Simulation summary

crystal, space group, case, method, result
Si5C4Ge, R3m, at 7.5 GPa, r²SCAN, electronic DOS in a window of about ±0.2 eV centered on the Fermi energy 0.092 states/eV per atom
C3 Ge1 Si3 Sn1, "P3m1, #156", under 6 GPa pressure, SCAN, electronic DOS in a window of about ±0.2 eV centered on the Fermi energy 0.219 states/eV per atom
2H-gold, -, -, LDA, electronic DOS in a window of about ±0.2 eV centered on the Fermi energy 0.297 states/eV per atom; ⟨v_F⟩ 12.93 10⁵ m/s
Ge1 S1 Se1, "P3m1, #156", -, LDA, electronic DOS in a window of about ±0.2 eV centered on the Fermi energy 0.220 states/eV per atom